First-principles data

orthorhombic Ag2NiF4 (space group #55), (101) surface plane by r2SCAN -> surface energy 0.57 J/m²
Zn2GaMoN4 (space group Pmn21), (110) surface by r2SCAN -> surface energy 0.93 J/m²